Calculated properties

According to r²SCAN+rVV10, the reaction Zr-O + NH3 → Zr-NH2 + H-O of one molecule with one Zr-O bond in glassy ZrSiO$_{4}$ (at the saddle point for breaking one 1.98 Å bond between the attacked Zr (bonded to 6 O) and the leaving O (bonded to 2 Zr, bond angle 103°), selected for its low transition state) (remark: a learned potential made the glass; other bonds change too; the attacked bond doesn't fully break) has an imaginary vibrational frequency with the remaining glass atoms frozen of 587 1/cm, a separation between the Zr under attack and the departing O of 2.23 Å, a Zr–N_mol distance at the attacked Zr of 2.15 Å, a separation between the incoming molecule's N and the transferred H of 1.51 Å and a distance between the leaving O and the transferred H of 1.09 Å.